Simulation summary

Calculations on ThCr2Si2-type SrCo2P2 [I4/mmm] with r²SCAN (remark: metallic, and in good metals electrons carry most of the heat) yield a ratio of bulk to shear moduli (K/G) of 1.75, a vl of 5.46 km s⁻¹, a shear-wave speed cs of 3.11 km s⁻¹, a mean sound velocity vm of 3.46 km s⁻¹, a Debye temperature θD of 405 K and a minimum lattice contribution to the thermal conductivity of 1.0 W/mK.

Calculations on Al₉Ni₂Y₃ [Immm, orthorhombic] with r²SCAN (remark: metallic, and in good metals electrons carry most of the heat) yield a ratio of bulk to shear moduli (K/G) of 1.36, a vl of 6.64 km s⁻¹, a shear-wave speed cs of 4.05 km s⁻¹, a mean sound velocity vm of 4.47 km s⁻¹, a Debye temperature θD of 508 K and a minimum lattice contribution to the thermal conductivity of 1.2 W/mK.

With r2SCAN+rVV10, we obtain for TiP2S8 [P-4n2] a ratio of bulk to shear moduli (K/G) of 2.39, a vl of 3.50 km s⁻¹, a shear-wave speed cs of 1.82 km s⁻¹, a mean sound velocity vm of 2.03 km s⁻¹, a Debye temperature θD of 210 K and a minimum lattice contribution to the thermal conductivity of 0.48 W/mK.

With r²SCAN, we obtain for CuSb2S4 [Fd-3m] (remark: metallic, and in good metals electrons carry most of the heat) a ratio of bulk to shear moduli (K/G) of 2.75, a vl of 4.80 km s⁻¹, a shear-wave speed cs of 2.38 km s⁻¹, a mean sound velocity vm of 2.67 km s⁻¹, a Debye temperature θD of 282 K and a minimum lattice contribution to the thermal conductivity of 0.67 W/mK.